Computed values

Within DFT (r2SCAN), the CoIr(011) surface (No. 51) is found to have a work function of 5.09 eV.